Calculated properties

amorphous InGaZnO4, Zn atom (neighbours O at 1.87 and 1.95 Å; H at 1.96 Å; nearest metal Ga at 2.54 Å; 1.85 Å from the defect) at an O vacancy holding one H (charge 0; as H on metal; the missing O was bonded to 1 Ga and 2 Zn; nearest metals Zn at 1.9 Å, Ga at 1.9 Å, Zn at 2.2 Å, Ga at 2.8 Å and Zn at 2.9 Å) / HSE06 on r2SCAN geometries (remark: not checked against measurements; a learned potential made the glass; the structure isn't a minimum in HSE06; the isotropic part lacks core polarization; this form is never the stable one in HSE06) / ⁶⁷Zn isotropic hyperfine parameter A_iso 321 MHz / smallest-magnitude principal value of the ⁶⁷Zn hyperfine tensor 306 MHz / zinc-67 principal hyperfine parameter A of intermediate magnitude 310 MHz / zinc-67 principal hyperfine parameter A of largest magnitude 348 MHz